Computed values

formula & system & theory & remark & result \\
\hline
bare Co(0001) & Cl atom (bonded to Zr, and to 2 Co of the surface; one of 2 alike) of intact adsorbed ZrCl4, coverage 1.19 per nm² & r2SCAN ΔSCF on r2SCAN+rVV10 geometries & its lab check passed, but had no case like this & EB(Cl 2p3/2) (EF = 0, calibrated to one experimental line) 198.96 eV \\
bare Pt(111) & Cl atom (bonded to 3 Pt of the surface) of the adsorbed product of the step SiH2Cl2 → SiH2Cl* + Cl*, coverage 0.94 per nm² & r2SCAN ΔSCF on r2SCAN+rVV10 geometries & its lab check passed, but had no case like this; the program warned about the relaxation's electronic state; the product may have lower forms & EB(Cl 2p3/2) (EF = 0, calibrated to one experimental line) 198.41 eV \\
bare bixbyite In2O3(111) & Cl atom (in Cl3Si; bonded to Si; Cl-Si 2.01 Å; one of 2 alike) of reacted SiCl4 (split into Cl3Si (on O) and Cl (on In)), coverage 0.56 per nm² & PBEsol ΔSCF on r2SCAN+rVV10 geometries & its lab check passed, but had no case like this; other products may be lower & Cl 2p3/2 core ionization energy (relative to the vacuum level of the surface with no adsorbate, calibrated using one experimental peak) 205.65 eV \\
(0001)-oriented α-Al₂O₃ with its surface hydroxylated to 15.3 bridging OH per nm² & Cl atom (in Cl3Ta; bonded to Ta) of the adsorbed product of the step O-H* + O-TaCl4* → (O)2TaCl3* + HCl (earlier: TaCl5 binds at O-H and loses Cl as HCl), coverage = 0.73/nm2 & r2SCAN ΔSCF on r2SCAN+rVV10 geometries & its lab check passed, but had no case like this; the product may have lower forms & Cl 2p3/2 core ionization energy (relative to the vacuum level of the surface with no adsorbate, calibrated using one experimental peak) 203.25 eV \\
bare (101̄0) face of GaN & Cl atom (in CH3AlCl; bonded to Al, and to Ga of the surface) of reacted AlMe2Cl (split into CH3AlCl (on Ga and N) and CH3 (on Ga)), coverage = 1.01/nm2 & HSE06 ΔSCF on r2SCAN+rVV10 geometries & its lab check passed, but had no case like this; other products may be lower & Cl 2p3/2 core ionization energy (relative to the vacuum level of the surface with no adsorbate, calibrated using one experimental peak) 204.42 eV \\
TiN(111), with a full layer of NH in the places of the next N & Cl atom (bonded to Zr; accepting an H bond from N; one of 4 alike) of intact adsorbed ZrCl4, coverage 1.08 per nm² & RPBE ΔSCF on r2SCAN+rVV10 geometries & its lab check passed, but had no case like this; an idealized termination & EB(Cl 2p3/2) (EF = 0, calibrated to one experimental line) 197.90 eV \\
clean Ir(111) & Cl atom (bonded to Nb, and to Ir of the surface; one of 4 alike) of intact adsorbed NbCl5, coverage = 0.98/nm2 & r2SCAN ΔSCF on r2SCAN+rVV10 geometries & its lab check passed, but had no case like this & EB(Cl 2p3/2) (EF = 0, calibrated to one experimental line) 198.10 eV \\
clean Rh(111) & Cl atom (in Cl4Ta; bonded to Ta) of the adsorbed product of the step TaCl5 → TaCl4* + Cl*, coverage = 1.01/nm2 & RPBE ΔSCF on r2SCAN+rVV10 geometries & its lab check passed, but had no case like this; the product may have lower forms & EB(Cl 2p3/2) (EF = 0, calibrated to one experimental line) 198.41 eV \\
Ge(100)-(2×1):H,OH with one of each on every dimer and all OH along the same edge of the row & Cl atom (bonded to Ge of the surface) of reacted BCl3 (split into BCl2HO (with OH from the slab, with no bond to the surface) and Cl (on Ge)), coverage = 0.78/nm2 & PBEsol ΔSCF on r2SCAN+rVV10 geometries & its lab check passed, but had no case like this; other products may be lower & Cl 2p3/2 core ionization energy (relative to the vacuum level of the surface with no adsorbate, calibrated using one experimental peak) 203.25 eV \\
fluorinated wurtzite ZnO(101̄0) (F coverage 11.9 nm⁻²) & Cl atom (bonded to 2 Zn of the surface) of reacted SiCl4 (split into Cl3Si (on O) and Cl (on Zn)), coverage = 0.75/nm2 & r2SCAN ΔSCF on r2SCAN+rVV10 geometries & its lab check passed, but had no case like this; the surface is metastable, as it has a lower form; other products may be lower & Cl 2p3/2 core ionization energy (relative to the vacuum level of the surface with no adsorbate, calibrated using one experimental peak) 205.61 eV \\
Ru(0001) with 1 ML of H in fcc sites & Cl atom (bonded to P; one of 3 alike) of intact adsorbed PCl3, coverage = 0.99/nm2 & PBEsol ΔSCF on r2SCAN+rVV10 geometries & its lab check passed, but had no case like this & EB(Cl 2p3/2) (EF = 0, calibrated to one experimental line) 199.32 eV \\
bare (001) surface of C54-TiSi₂ & Cl atom (bonded to Ti of the surface; one of 3 alike) of reacted PCl3 (split into P (on Si and Ti) and 3 × Cl (on Ti)), coverage = 0.64/nm2 & r2SCAN ΔSCF on r2SCAN+rVV10 geometries & its lab check passed, but had no case like this; the thin slab distorts; the surface is metastable, as it has a lower form; other products may be lower & EB(Cl 2p3/2) (EF = 0, calibrated to one experimental line) 197.82 eV \\
hydroxyl-covered m-HfO₂(1̄11) with terminal OH at 2.3/nm², bridging OH at 2.3/nm² and H₂O at 2.3/nm² & Cl atom (no bond to the surface; accepting 3 H bonds from O) of reacted SiCl4 (split into Cl3Si (on Hf and O) and Cl (with no bond to the surface)), coverage = 0.76/nm2 & r2SCAN ΔSCF on r2SCAN+rVV10 geometries & its lab check passed, but had no case like this; other products may be lower & Cl 2p3/2 core ionization energy (relative to the vacuum level of the surface with no adsorbate, calibrated using one experimental peak) 202.22 eV \\
α-cristobalite SiO2(101) with 4.9 single silanols per nm² & Cl atom (bonded to Mo) of intact adsorbed MoCl5, coverage 0.61 per nm² & HSE06 ΔSCF on r2SCAN+rVV10 geometries & its lab check passed, but had no case like this & Cl 2p3/2 core ionization energy (relative to the vacuum level of the surface with no adsorbate, calibrated using one experimental peak) 205.26 eV \\
bare β-Si3N4(10-10) & Cl atom (bonded to B, and to Si of the surface; one of 2 alike) of intact adsorbed BCl3, coverage 0.76 per nm² & r2SCAN ΔSCF on r2SCAN+rVV10 geometries & its lab check passed, but had no case like this; at best metastable, as a reacted form is lower; a bond of the surface opens & Cl 2p3/2 core ionization energy (relative to the vacuum level of the surface with no adsorbate, calibrated using one experimental peak) 207.05 eV \\
bare (101̄0) face of AlN & Cl atom (bonded to Si, and to Al of the surface) of intact adsorbed SiHCl3, coverage = 1.08/nm2 & HSE06 ΔSCF on r2SCAN+rVV10 geometries & its lab check passed, but had no case like this; partly dissociated, with a bond stretched by over 18%; at best metastable, as a reacted form is lower & Cl 2p3/2 core ionization energy (relative to the vacuum level of the surface with no adsorbate, calibrated using one experimental peak) 204.19 eV \\